Computed values

Within LAK on r2SCAN geometries, an O atom (bonded to 1 In and 2 Zn; 3.30 Å from the defect) at interstitial H (charge -1; as H on metal; nearest metals In at 1.9 Å, Zn at 1.9 Å, In at 2.3 Å, Ga at 3.1 Å and In at 3.3 Å) in low-density non-crystalline InGaZnO4 (mass density 4.75 g/cm³) (remark: such values missed their lab check; a learned potential made the glass; usually not the lowest form at this charge; includes a lasting rearrangement of the glass) is found to have a quadrupole coupling C_Q of ¹⁷O of 4.21 MHz.